DFT results

β-silicon nitride in P63/m, no. 176, -1% strain applied along the [1-100] axis by GGA-PBE -> energy difference ΔE with respect to the unstrained lattice 1.046 meV per atom, uniaxial stress σ (positive in tension) -3.132 GPa
ω-titanium by GGA-PBEsol (remark: without LO-TO splitting) -> highest phonon wavenumber at q = 0 (without LO–TO splitting) 225 cm-1